Li₄GeS₂O₂ (Cmcm)
functional: rSCAN
remark: doubtful: it includes the strain energy of another functional's geometry
energy of mixing from Li4GeO4 and Li4GeS4 in the Cmcm structure: 93.95 meV/atom